Calculated properties

- monoclinic Nb2HfSe5Te [Cm]: r2SCAN+rVV10 (remark: without LO-TO splitting) ω_max(Γ) 277 cm^-1
- monoclinic NiSr2I6 [C2/m]: r2SCAN+rVV10 calculated bandgap energy 0.52 eV
- trigonal Ba2CN2F2 [P-3m1]: B1WC atomic volume 19.5 Å³ per atom
- orthorhombic VCu3S2Te2 [Cmm2]: PBEsol (remark: without LO-TO splitting) ω_max(Γ) 429 cm^-1
- tetragonal In3Al3Co4Mn2 [I4/mmm]: LDA N(E) within ~0.4 eV of E_F 0.737 states/eV per atom, spin polarization near the Fermi level -11.82 %, maximum spin magnetic moment on a single atom 2.723 Bohr magnetons
- trigonal Zn3Se2Te [P3m1]: HSE06 calculated bandgap energy 1.45 eV
- orthorhombic ZnHg2SeTe2 [Imm2], uniaxial strain ε = -2.4% along [100]: PET-OMAD-S (machine-learned potential) (remark: without LO-TO splitting) ω_max(Γ) 184 cm^-1
- monoclinic GaSeI [C2/m], in the AlSeI lattice: DD-r2SCANH calculated bandgap energy 2.77 eV
- monoclinic BiYNa2Te4 [P2/m], (100) plane strained biaxially by +2%, remaining dimensions unchanged: r2SCAN strain-induced change in total energy 5.391 meV atom⁻¹, mean in-plane normal stress in the tension-positive convention 1.271 GPa
- tetragonal NiSc2La [P4/mmm]: PBEsol+DMFT largest paramagnetic-state d-shell local moment at long times 0.076 Bohr magnetons, max. d-shell μ_inst 1.025 Bohr magnetons, mass enhancement m*/m 1.055
- In2PdNi [P4/mmm]: HSE06 compression modulus 131 GPa
- monoclinic Mo2TiTa [C2/m]: PBEsol heat of formation -0.08 eV per atom